According to DFT-HSE06, Li7Ag2As3 (space group P63/m, #176) has a calculated VBM–CBM gap of 0.3 eV. According to DFT-r2SCAN, Zr6ZnSb2 (space group P-62m, #189) has a calculated VBM–CBM gap of 0.0 eV. According to DFT-HSE06, Ca2Lu2O5 (space group R-3m, #166) has a calculated VBM–CBM gap of 5.1 eV. According to DFT-HSE06, BiCu2AsS4 (space group Pmn21) has a calculated VBM–CBM gap of 1.1 eV.